First-principles data

Within DD-PBE0 on HSE06 geometries, C on N's site next to Sc on Al's site in wurtzite AlN in P63mc (charge 0, spin 1/2, about C3v symmetry, nucleus: Al with 3 N at 1.88 to 1.90 Å and 1 C at 1.95 Å, 1.95 Å from the atom with the most spin, mean of 3 alike) (remark: the isotropic part lacks core polarization) is found to have a ²⁷Al Fermi contact coupling A_iso of -26.0 MHz and a ²⁷Al anisotropic hyperfine constant b (A∥ = a + 2b) of 1.75 MHz.
Within DD-PBE0 on HSE06 geometries, Hf on Al's site next to Si on Al's site in alpha-Al2O3 in R-3c (charge -1, spin 1/2, about C3 symmetry, nucleus: Al with 6 O at 1.84 to 1.99 Å, 3.23 Å from the atom with the most spin, mean of 3 alike) (remark: this charge is never the stable one; the isotropic part lacks core polarization) is found to have a ²⁷Al Fermi contact coupling A_iso of -3.84 MHz and a ²⁷Al anisotropic hyperfine constant b (A∥ = a + 2b) of 0.55 MHz.